DFT results

crystal	symmetry	system	method	remark	E_surf [J m⁻²]
Pd4Cr	I4/m, #87	(1 1 0) surface, 12.9 Å film	MACE-MPA-0 (machine-learned potential)	not the ground state	1.72